rVV10 gives HfS4Se8Ti2Zr3 (space group P1) (remark: doubtful: the cells may differ in a second way, such as a distortion that only some of them made, so their differences needn't come from the stated change) a ΔE_mix vs. C2/m Hf2TiS2Se4 and C2/m Zr2TiS2Se4 of -0.269 meV per atom.